First-principles data

compound & system & method & remark & result \\
\hline
rutile TiO2 with 1 Hf for Ti in 8 formula units & (001) film at 0% biaxial strain, space group C2/m & r²SCAN+rVV10 & not checked against measurements & mean bond length of Ti 1.954 Å; shortest bond of Ti 1.880 Å; effective coordination number of Ti 5.8; largest displacement of Ti from its ideal site 0.14 Å; mean bond length of Hf 2.057 Å; shortest bond of Hf 2.049 Å \\
dissociation of adsorbed Hf(N(CH$_{3}$)$_{2}$) into adsorbed Hf and adsorbed N(CH$_{3}$)$_{2}$ on Hf/N-terminated HfN(100) & - & RPBE//rev-vdW-DF2 & the program warned about an electronic state & activation barrier from the adsorbed reactant 1.16 eV \\